Simulation summary

Within transition-state theory on r²SCAN+rVV10 (no better than guessing on published processes), the initial uptake of HfCl4 after the inhibitor benzenethiol (100 Pa; a layer with a one-molecule gap in each cell wherever it stays) on bare W(110) surface relative to amorphous SiO2 with 4.1 OH nm⁻² (P_prec = 10 Pa) (remark: this method missed its lab check on sticking probabilities; first steps on ideal surfaces, not a film's selectivity; one patch of a glass that a learned potential made; the slab has a lower form; this approach missed its lab check on selectivity; uptake on W(110) may be too high) is found to have a base-10 logarithm of the uptake rate on W(110) relative to SiO2 at 150 °C of 0.0, a base-10 logarithm of the uptake rate on W(110) relative to SiO2 at 250 °C of 0.0 and a base-10 logarithm of the uptake rate on W(110) relative to SiO2 at 350 °C of 0.0.